First-principles data

Within DFT-HSE06, substitutional manganese on the silicon site (Mn_Si) in 3C-silicon carbide in #216 (3C polytype, charge -2, spin 5/2, about Td symmetry, nucleus: C with 4 Si at 1.87 to 1.90 Å, 4.78 Å from the atom with the most spin, mean of 12 alike) is found to have an isotropic ¹³C hyperfine coupling constant of 2.49 MHz, a ¹³C anisotropic hyperfine parameter b (A∥ = a + 2b) of 0.28 MHz, a ∫(ρ↑ − ρ↓) dV over the atom's Voronoi cell of 0.008 electrons, a spin-up minus spin-down s occupation in the atom's PAW sphere of 0.002 electrons and a PAW-sphere p spin population of the atom of 0.004 electrons.